Cd$_4$STe$_3$ (R3m, #160), neutral V$_\text{Te}$ center (site 1 of 3), vs. pure elements, 32 atoms/cell
functional: MACE-MPA-0+D3(BJ) (machine-learned potential)
formation energy: 2.32 eV